{"compound": "IrRh3Co4Al8", "space_group": "P4/mmm", "method": "MACE-MPA-0 (machine-learned potential)", "Hill-averaged shear modulus G_H [GPa]": 108.5, "Young's modulus (Voigt–Reuss–Hill average) [GPa]": 276.1, "C11 [GPa]": 318.0, "C12 [GPa]": 143.1, "C13 [GPa]": 146.3, "C33 [GPa]": 312.3}
{"compound": "SnSO5", "space_group": "C2/c", "method": "MACE-MPA-0 (machine-learned potential)", "Hill-averaged shear modulus G_H [GPa]": 32.25, "Young's modulus (Voigt–Reuss–Hill average) [GPa]": 81.87, "VRH Poisson's ratio": 0.269, "longitudinal wave speed c_L in a polycrystal [km s⁻¹]": 5.094, "isotropic aggregate V_S [km s⁻¹]": 2.862, "elastic-constant Debye temperature T_D [K]": 394.3}
{"compound": "ordered Al0.5In0.5N", "space_group": "P4/mmm", "method": "LDA", "Hill-averaged shear modulus G_H [GPa]": 147.7, "Young's modulus (Voigt–Reuss–Hill average) [GPa]": 362.1, "VRH Poisson's ratio": 0.225, "longitudinal wave speed c_L in a polycrystal [km s⁻¹]": 7.905, "isotropic aggregate V_S [km s⁻¹]": 4.707, "elastic-constant Debye temperature T_D [K]": 706.9}
{"compound": "Na2BaSrB2O6", "space_group": "Cm", "method": "GGA-PBEsol", "Hill-averaged shear modulus G_H [GPa]": 33.03, "Young's modulus (Voigt–Reuss–Hill average) [GPa]": 86.15, "energy of mixing ΔE_mix (reference states: NaBaBO3 and NaSrBO3, both in space group C2/m) [meV atom⁻¹]": 4.878, "VRH Poisson's ratio": 0.304, "longitudinal wave speed c_L in a polycrystal [km s⁻¹]": 5.287, "isotropic aggregate V_S [km s⁻¹]": 2.805}
{"compound": "PdAuBi6", "space_group": "R-3", "method": "PET-OMAD-S (machine-learned potential)", "Hill-averaged shear modulus G_H [GPa]": 9.97, "Young's modulus (Voigt–Reuss–Hill average) [GPa]": 28.34, "C11 [GPa]": 82.72, "C12 [GPa]": 60.43, "C13 [GPa]": 54.03, "C33 [GPa]": 57.51}
{"compound": "Cu2CdSiS3Se", "space_group": "Cm", "method": "PET-OMat-S (machine-learned potential)", "Hill-averaged shear modulus G_H [GPa]": 27.69, "Young's modulus (Voigt–Reuss–Hill average) [GPa]": 73.41, "VRH Poisson's ratio": 0.326, "longitudinal wave speed c_L in a polycrystal [km s⁻¹]": 4.865, "isotropic aggregate V_S [km s⁻¹]": 2.474, "elastic-constant Debye temperature T_D [K]": 302.6}
{"compound": "Zr3Fe2Rh", "space_group": "P4/mmm", "method": "SevenNet-l3i5 (machine-learned potential)", "Hill-averaged shear modulus G_H [GPa]": 11.14, "Young's modulus (Voigt–Reuss–Hill average) [GPa]": 32.65, "C11 [GPa]": 209.2, "C12 [GPa]": 131.1, "C13 [GPa]": 136.9, "C33 [GPa]": 209.0}
{"compound": "Zn2Hg2S3Se", "space_group": "Pm", "method": "GGA-PBEsol", "Hill-averaged shear modulus G_H [GPa]": 22.09, "Young's modulus (Voigt–Reuss–Hill average) [GPa]": 59.50, "maximum zone-centre vibrational frequency of the computational cell [cm⁻¹]": 311.7, "VRH Poisson's ratio": 0.346, "longitudinal wave speed c_L in a polycrystal [km s⁻¹]": 3.818, "isotropic aggregate V_S [km s⁻¹]": 1.850}